Computed values

DFT (PBEsol) gives the (001) face of Cs2PuO2Cl4 (C2/m) (thickness t = 11.8 Å) an E_surf of 0.06 J m⁻².
HISS+SOC gives the (11-20) face of MgBeZnTe3 (P3m1) (thickness t = 10.6 Å) (remark: doubtful: it includes the strain energy of another functional's geometry) an E_surf of 0.29 J m⁻².
DFT-LDA predicts that the (001) face of Cs2PdH2 (Pnnm) (thickness t = 16.3 Å) (remark: doubtful: it includes the strain energy of another functional's geometry) has an E_surf of 0.23 J m⁻².
r2SCAN meta-GGA gives the (110) face of W3MoCr2 (P4/mmm) (thickness t = 6.5 Å) an E_surf of 3.42 J m⁻².
DFT (PBEsol) predicts that the (100) surface of Sb4SeTe5 (Imm2) (8.7 Å film) has an E_surf of 0.22 J m⁻².
DFT (PBEsol) gives the (110) face of NiCuTe (F-43m) (thickness t = 8.2 Å) an E_surf of 0.87 J m⁻².
PET-OMat-S (machine-learned potential) predicts that the (100) face of BaMn2Ge2 (I4/mmm) (thickness t = 6.0 Å) has an E_surf of 0.90 J m⁻².
r2SCAN meta-GGA predicts that the (001) face of LaRhGe (C2/m) (thickness t = 15.6 Å) has an E_surf of 0.87 J m⁻².
DFT (PBEsol) gives the (001) face of Zr6Ru5Pd (Immm) (thickness t = 6.9 Å) an E_surf of 2.25 J m⁻².
r2SCAN meta-GGA gives the (110) face of Ti2PdCu2 (P4/nmm) (thickness t = 9.0 Å) an E_surf of 1.83 J m⁻².
BLYP gives the (100) surface of Cs2TeCl4Br2 (I4/mmm) (15.1 Å film) (remark: doubtful: it includes the strain energy of another functional's geometry) an E_surf of 0.03 J m⁻².
HSE06 hybrid DFT predicts that the (010) face of SnGeTe2 (Cm) (thickness t = 4.3 Å) (remark: doubtful: it includes the strain energy of another functional's geometry) has an E_surf of 0.14 J m⁻².
PET-OMat-S (machine-learned potential) gives the (001) face of NaIn2I3 (Immm) (thickness t = 14.3 Å) an E_surf of 0.09 J m⁻².
r2SCAN+rVV10 predicts that the (010) face of Y2PdAuAl4 (Amm2) (thickness t = 8.7 Å) has an E_surf of 1.70 J m⁻².
DFT-LDA gives the (110) surface of Mg3Sc4Al (P4/mmm) (4.9 Å film) (remark: doubtful: it includes the strain energy of another functional's geometry) an E_surf of 1.30 J m⁻².
HSE06 hybrid DFT gives the (100) surface of LaNiSiN (P4/nmm) (9.5 Å film) (remark: doubtful: it includes the strain energy of another functional's geometry) an E_surf of 1.53 J m⁻².
HSE06 hybrid DFT predicts that the (11-20) face of LiRaFeF6 (P312) (thickness t = 8.0 Å) has an E_surf of 0.51 J m⁻².
HSE12s predicts that the (100) face of Zr2InAl (I-4m2) (thickness t = 8.3 Å) (remark: doubtful: it includes the strain energy of another functional's geometry) has an E_surf of 1.75 J m⁻².
PBEsol+SOC gives the (110) face of RuCoGaGe (F-43m) (thickness t = 4.2 Å) (remark: doubtful: it includes the strain energy of another functional's geometry) an E_surf of 1.62 J m⁻².
DFT (PBEsol) predicts that the (110) face of Sn2Zr3Se8 (C2/m) (thickness t = 20.0 Å) has an E_surf of 0.38 J m⁻².
SG4 predicts that the (100) face of AgBiSF2 (Cmcm) (thickness t = 7.6 Å) (remark: doubtful: it includes the strain energy of another functional's geometry) has an E_surf of 0.23 J m⁻².
DFT (PBEsol) gives the (11-20) face of Ge3Si2C (P3m1) (thickness t = 9.3 Å) an E_surf of 0.90 J m⁻².
MEAM (force field) gives the (001) surface of V11Pt (Immm) (18.7 Å film) an E_surf of 2.59 J m⁻².
MACE-MPA-0 (machine-learned potential) predicts that the (10-11) surface of Fe4Co (P-3m1) (8.4 Å film) has an E_surf of 2.25 J m⁻².